First-principles data

Compound  Space group  System  Method  Calculated widest gap near the Fermi level [eV]  Calculated gap between filled and empty levels [eV]
GaAl6P3As4  No. 44  -  DD-r²SCANH  2.339  2.339
Tl2Sn2S3  C2/c  neutral Sn vacancy, 28-atom cell  HSE06 hybrid DFT  1.205  1.205